Computed values

compound & system & functional & remark & result \\
\hline
the reaction Rh(C2H4)2* → Rh(C2H4)* + C2H4* on Rh(111) & - & harmonic transition-state theory on r2SCAN+rVV10//rev-vdW-DF2 & the same calculation in rev-vdW-DF2 missed its lab check on barriers; the slab's lower magnetic state isn't used & log10(k$_1$/s⁻¹), forward step, T = 200 °C 11.2; log10(k$_1$/s⁻¹), forward step, T = 300 °C 11.4; log10(k$_1$/s⁻¹), forward step, T = 400 °C 11.5; log10 of the reverse rate coefficient in s⁻¹ per surface site at 300 °C, for unit coverages of the reacting species 10.3 \\
decomposition of chemisorbed or physisorbed SiClN(CH$_3$)$_2$ to surface-bound SiN(CH$_3$)$_2$ and Cl on Co/Si-terminated CoSi(100) & - & harmonic transition-state theory on r2SCAN+rVV10//rev-vdW-DF2 & the same calculation in rev-vdW-DF2 missed its lab check on barriers; the saddle has no imaginary mode on a rigid slab; an earlier saddle may be higher; the slab's lower magnetic state isn't used & log10(k$_1$/s⁻¹), forward step, T = 200 °C 7.8; log10(k$_1$/s⁻¹), forward step, T = 300 °C 8.8; log10(k$_1$/s⁻¹), forward step, T = 400 °C 9.6 \\
the reaction TiBr* → Ti* + Br* on Si-terminated C54-TiSi2(111) precovered with 8.8 Si per nm² & 1.36 nm² cell & harmonic transition-state theory on RPBE//rev-vdW-DF2 & - & log10(k$_1$/s⁻¹), forward step, T = 200 °C 1.4; log10(k$_1$/s⁻¹), forward step, T = 300 °C 3.2; log10(k$_1$/s⁻¹), forward step, T = 400 °C 4.5; log10 of the reverse rate coefficient in s⁻¹ per surface site at 300 °C, for unit coverages of the reacting species 10.6 \\
surface reaction CCCHCHCCHO* + O* ⟶ CCCHCHCCO* + OH* on the Mo(111) slab & - & harmonic transition-state theory on rev-vdW-DF2 & this method missed its lab check on barriers & log10 k$_{fwd}$ (s⁻¹ per site, unit coverages) at 200 °C 3.6; log10 k$_{fwd}$ (s⁻¹ per site, unit coverages) at 300 °C 5.3; log10 k$_{fwd}$ (s⁻¹ per site, unit coverages) at 400 °C 6.5; log10 of the reverse rate coefficient in s⁻¹ per surface site at 300 °C, for unit coverages of the reacting species 5.0 \\
the reaction Al(CH3CH(CH2)CH3)2(EtCp)* → Al(CH3CH(CH2)CH3)(EtCp)* + CH3CH(CH2)CH3* on Al/Ir-terminated IrAl(110) & - & harmonic transition-state theory on rev-vdW-DF2 & this method missed its lab check on barriers; only an estimate, as no saddle converged & log10(k$_1$/s⁻¹), forward step, T = 200 °C 7.5; log10(k$_1$/s⁻¹), forward step, T = 300 °C 8.6; log10(k$_1$/s⁻¹), forward step, T = 400 °C 9.3; log10 of the reverse rate coefficient in s⁻¹ per surface site at 300 °C, for unit coverages of the reacting species 4.1; log10 of the reaction probability per gas-surface collision at 300 °C 0.0 \\
reaction Al(Me-amd)Cl2* → AlCl2* + Me-amd* on Al-terminated θ-CuAl2(001) & Me-amd: N,N'-dimethylacetamidinate & harmonic transition-state theory on r2SCAN+rVV10//rev-vdW-DF2 & the same calculation in rev-vdW-DF2 missed its lab check on barriers & log10(k$_1$/s⁻¹), forward step, T = 200 °C 6.8; log10(k$_1$/s⁻¹), forward step, T = 300 °C 8.1; log10(k$_1$/s⁻¹), forward step, T = 400 °C 9.0; log10 of the reverse rate coefficient in s⁻¹ per surface site at 300 °C, for unit coverages of the reacting species 8.8; log10 of the reaction probability per gas-surface collision at 300 °C 0.0 \\
Cl loss from MoCl$_5$* to form MoCl$_4$* and Cl* on the Si-terminated (112) facet of tetragonal-phase MoSi$_2$ already carrying 16.9 Si adatoms per nm² & 1.24 nm² cell & harmonic transition-state theory on optB88-vdW//rev-vdW-DF2 & the same calculation in rev-vdW-DF2 missed its lab check on clean surfaces' barriers; the surface itself rearranges; the layer rearranges into a lower form than its reference; the layer has a lower arrangement that the search missed; counts from the reactant's rearranged layer; the top may be too high, as its layer is in a higher form than the reactant's; may be too fast, as any rise to the separated fragments isn't counted & log10(k$_1$/s⁻¹), forward step, T = 200 °C 7.8; log10(k$_1$/s⁻¹), forward step, T = 300 °C 8.7; log10(k$_1$/s⁻¹), forward step, T = 400 °C 9.3 \\
reaction cyclo[CH2CH2CH2CHCH2CH2CHCH]* → cod* + H* on Si-terminated PtSi(011) (axes b < a < c) & cod: 1,5-cyclooctadiene & harmonic transition-state theory on r2SCAN+rVV10//rev-vdW-DF2 & the same calculation in rev-vdW-DF2 missed its lab check on barriers & log10(k$_1$/s⁻¹), forward step, T = 200 °C -6.5; log10(k$_1$/s⁻¹), forward step, T = 300 °C -3.0; log10(k$_1$/s⁻¹), forward step, T = 400 °C -0.6; log10 of the reverse rate coefficient in s⁻¹ per surface site at 300 °C, for unit coverages of the reacting species -3.6 \\
decomposition of adsorbed Ti(N(CH$_3$)$_2$)(NH$_3$) to adsorbed Ti(NH$_3$) and N(CH$_3$)$_2$ species on the N/Ti-terminated (100) surface of TiN & - & harmonic transition-state theory on rev-vdW-DF2 & this method missed its lab check on barriers; only an estimate, as no saddle converged & log10(k$_1$/s⁻¹), forward step, T = 200 °C -0.1; log10(k$_1$/s⁻¹), forward step, T = 300 °C 2.4; log10(k$_1$/s⁻¹), forward step, T = 400 °C 4.1; log10 of the reverse rate coefficient in s⁻¹ per surface site at 300 °C, for unit coverages of the reacting species 13.1 \\
decomposition of chemisorbed or physisorbed BBB to surface-bound B2 and B on Al/Sc-terminated Al$_3$Sc(111) & - & harmonic transition-state theory on rev-vdW-DF2 & this method missed its lab check on barriers; the surface itself rearranges & log10(k$_1$/s⁻¹), forward step, T = 200 °C 4.1; log10(k$_1$/s⁻¹), forward step, T = 300 °C 5.7; log10(k$_1$/s⁻¹), forward step, T = 400 °C 6.8 \\
reaction Ru(Me-amd)2(CO)2* → Ru(Me-amd)(CO)2* + Me-amd* on Ru(10-15) & Me-amd: N,N'-dimethylacetamidinate & harmonic transition-state theory on RPBE//rev-vdW-DF2 & - & log10(k$_1$/s⁻¹), forward step, T = 200 °C 12.5; log10(k$_1$/s⁻¹), forward step, T = 300 °C 12.7; log10(k$_1$/s⁻¹), forward step, T = 400 °C 12.7; log10 of the reverse rate coefficient in s⁻¹ per surface site at 300 °C, for unit coverages of the reacting species -8.7; log10 of the reaction probability per gas-surface collision at 300 °C 0.0 \\
the reaction NiCl2* + SiCl3* → NiCl* + SiCl4* on Ni-terminated δ-Ni2Si(100) (axes b < a < c) & - & harmonic transition-state theory on RPBE//rev-vdW-DF2 & further bonds break past the saddle & log10 k$_{fwd}$ (s⁻¹ per site, unit coverages) at 200 °C -2.0; log10 k$_{fwd}$ (s⁻¹ per site, unit coverages) at 300 °C 0.6; log10 k$_{fwd}$ (s⁻¹ per site, unit coverages) at 400 °C 2.4; log10 of the reverse rate coefficient in s⁻¹ per surface site at 300 °C, for unit coverages of the reacting species 8.9 \\
scission of a ring bond in cyclo[CCCH(O)CHCHCH]*, yielding CHCHCHCCCHO*, on Ir(211) & - & harmonic transition-state theory on optB88-vdW//rev-vdW-DF2 & the same calculation in rev-vdW-DF2 missed its lab check on barriers & log10(k$_1$/s⁻¹), forward step, T = 200 °C 5.2; log10(k$_1$/s⁻¹), forward step, T = 300 °C 6.6; log10(k$_1$/s⁻¹), forward step, T = 400 °C 7.7; 300 °C reverse rate constant, log10(k/s⁻¹) 2.7 \\
decomposition of chemisorbed or physisorbed AlFI$_2$ to surface-bound AlFI and I on Al/Co-terminated CoAl(110) & - & harmonic transition-state theory on rev-vdW-DF2 & this method missed its lab check on barriers; an adsorbate has partly split & log10(k$_1$/s⁻¹), forward step, T = 200 °C 10.7; log10(k$_1$/s⁻¹), forward step, T = 300 °C 11.0; log10(k$_1$/s⁻¹), forward step, T = 400 °C 11.2 \\
the reaction CH2C* → CHC* + H* on Hf/N-terminated HfN(100) & - & harmonic transition-state theory on RPBE//rev-vdW-DF2 & the program warned about an electronic state & log10(k$_1$/s⁻¹), forward step, T = 200 °C 11.1; log10(k$_1$/s⁻¹), forward step, T = 300 °C 11.5; log10(k$_1$/s⁻¹), forward step, T = 400 °C 11.8; log10 of the reverse rate coefficient in s⁻¹ per surface site at 300 °C, for unit coverages of the reacting species 6.5 \\
the reaction Ni(tmeda)(CH3)Cl* → Ni(tmeda)Cl* + CH3* on Al/Ni-terminated NiAl(110) & tmeda: tetramethylethylenediamine & harmonic transition-state theory on rev-vdW-DF2 & this method missed its lab check on barriers; a bond is so stretched that an adsorbate may be little more than its pieces; the saddle has no imaginary mode on a rigid slab & log10(k$_1$/s⁻¹), forward step, T = 200 °C 12.2; log10(k$_1$/s⁻¹), forward step, T = 300 °C 12.3; log10(k$_1$/s⁻¹), forward step, T = 400 °C 12.5 \\
the reaction NbI4* → NbI3* + I* on Si-terminated NbSi2(10-12) & - & harmonic transition-state theory on r2SCAN+rVV10//rev-vdW-DF2 & the same calculation in rev-vdW-DF2 missed its lab check on barriers; the surface itself rearranges & log10(k$_1$/s⁻¹), forward step, T = 200 °C 9.7; log10(k$_1$/s⁻¹), forward step, T = 300 °C 10.2; log10(k$_1$/s⁻¹), forward step, T = 400 °C 10.5; log10 of the reverse rate coefficient in s⁻¹ per surface site at 300 °C, for unit coverages of the reacting species 7.1 \\
the reaction MoH(Cp)* → Mo(Cp)* + H* on Mo/N-terminated β-Mo2N(001) & - & harmonic transition-state theory on optB88-vdW//rev-vdW-DF2 & the same calculation in rev-vdW-DF2 missed its lab check on barriers & log10(k$_1$/s⁻¹), forward step, T = 200 °C 8.3; log10(k$_1$/s⁻¹), forward step, T = 300 °C 9.3; log10(k$_1$/s⁻¹), forward step, T = 400 °C 10.0; log10 of the reverse rate coefficient in s⁻¹ per surface site at 300 °C, for unit coverages of the reacting species 10.9 \\
CH$_3$C(CH$_2$)CH$_3$* -> CH$_3$C(CH)CH$_3$* + H* on γ-TiAl(110) with Al termination & - & harmonic transition-state theory on rev-vdW-DF2 & this method missed its lab check on barriers & log10(k$_1$/s⁻¹), forward step, T = 200 °C 5.5; log10(k$_1$/s⁻¹), forward step, T = 300 °C 6.5; log10(k$_1$/s⁻¹), forward step, T = 400 °C 7.2; log10 of the reverse rate coefficient in s⁻¹ per surface site at 300 °C, for unit coverages of the reacting species 4.0; log10 of the reaction probability per gas-surface collision at 300 °C -5.2 \\
H elimination from the CH$_3$CH(CH$_2$)CH$_3$ ligand of Ti(CH$_3$CH(CH$_2$)CH$_3$)I3* to give Ti(CH$_3$C(CH$_2$)CH$_3$)I3* and H* on Al-terminated Al$_3$Ti(110) & - & harmonic transition-state theory on RPBE//rev-vdW-DF2 & further bonds break past the saddle & log10(k$_1$/s⁻¹), forward step, T = 200 °C 0.6; log10(k$_1$/s⁻¹), forward step, T = 300 °C 2.8; log10(k$_1$/s⁻¹), forward step, T = 400 °C 4.4; log10 of the reverse rate coefficient in s⁻¹ per surface site at 300 °C, for unit coverages of the reacting species 8.3 \\
the reaction MoOCl* → MoO* + Cl* on Si-terminated Mo5Si3(110) & - & harmonic transition-state theory on RPBE//rev-vdW-DF2 & no saddle, and the path may rise further & log10(k$_1$/s⁻¹), forward step, T = 200 °C 11.1; log10(k$_1$/s⁻¹), forward step, T = 300 °C 11.3; log10(k$_1$/s⁻¹), forward step, T = 400 °C 11.5; log10 of the reverse rate coefficient in s⁻¹ per surface site at 300 °C, for unit coverages of the reacting species 8.5 \\
decomposition of chemisorbed or physisorbed SiHCl$_3$ to surface-bound SiHCl$_2$ and Cl on Ni/Si-terminated NiSi(111) & - & harmonic transition-state theory on r2SCAN+rVV10//rev-vdW-DF2 & the same calculation in rev-vdW-DF2 missed its lab check on barriers; a lower path, on which other bonds change too, may exist & log10(k$_1$/s⁻¹), forward step, T = 200 °C 5.3; log10(k$_1$/s⁻¹), forward step, T = 300 °C 6.6; log10(k$_1$/s⁻¹), forward step, T = 400 °C 7.5; log10 of the reverse rate coefficient in s⁻¹ per surface site at 300 °C, for unit coverages of the reacting species -6.8; log10 of the reaction probability per gas-surface collision at 300 °C -6.0 \\
CHNH* dissociation into HCN* + H* on ScSi(010) (Sc/Si termination, c < a < b setting) & - & harmonic transition-state theory on r2SCAN+rVV10//rev-vdW-DF2 & the same calculation in rev-vdW-DF2 missed its lab check on barriers & log10(k$_1$/s⁻¹), forward step, T = 200 °C -2.3; log10(k$_1$/s⁻¹), forward step, T = 300 °C 0.5; log10(k$_1$/s⁻¹), forward step, T = 400 °C 2.4; log10 of the reverse rate coefficient in s⁻¹ per surface site at 300 °C, for unit coverages of the reacting species -0.4 \\
*CH$_3$C(O)CHO → *CH$_3$C(O)CO + *H over Cu(111) & - & harmonic transition-state theory on RPBE//rev-vdW-DF2 & the reactant is unbound in this method, so this means little & log10(k$_1$/s⁻¹), forward step, T = 200 °C 5.6; log10(k$_1$/s⁻¹), forward step, T = 300 °C 7.1; log10(k$_1$/s⁻¹), forward step, T = 400 °C 8.1 \\